With PBE, we obtain for the (110) surface of B2 TiRu in Pm-3m (8.7 Å film) a surface energy per unit area of 2.56 J/m².